First-principles data

1. Zr6O2N (P-31m, No. 162): WC density of electronic states g(E) within roughly 0.2 eV on either side of the Fermi level 0.544 states/eV per atom
2. Pd4Cu3Sn2 (C2/m, No. 12), biaxial ε∥ = -1%, (100) plane: r2SCAN meta-GGA density of electronic states g(E) within roughly 0.2 eV on either side of the Fermi level 0.269 states/eV per atom, E(ε) − E(0) 2.339 meV per atom, average of the two in-plane principal stresses (tension taken as positive) -2.365 GPa
3. MgCd2Hg2Te5 (C2/m, No. 12), P = 8 GPa: DFT (PBEsol) density of electronic states g(E) within roughly 0.2 eV on either side of the Fermi level 0.387 states/eV per atom
4. PdCu4Sn (F-43m, No. 216): rVV10 density of electronic states g(E) within roughly 0.2 eV on either side of the Fermi level 0.472 states/eV per atom
5. TaC (P63mc, No. 186), using the TaN cell parameters: DFT (PBEsol) density of electronic states g(E) within roughly 0.2 eV on either side of the Fermi level 0.745 states/eV per atom
6. Mo2N (I41/amd): r2SCAN meta-GGA density of electronic states g(E) within roughly 0.2 eV on either side of the Fermi level 0.667 states/eV per atom
7. TiRuCoCu (Pmmm, No. 47): PBEsol+SOC density of electronic states g(E) within roughly 0.2 eV on either side of the Fermi level 0.855 states/eV per atom, maximum local spin moment 1.054 μ_B, maximum absolute local orbital moment 0.077 μ_B
8. Rh3PtCu3 (R3m, No. 160): r2SCAN meta-GGA density of electronic states g(E) within roughly 0.2 eV on either side of the Fermi level 1.281 states/eV per atom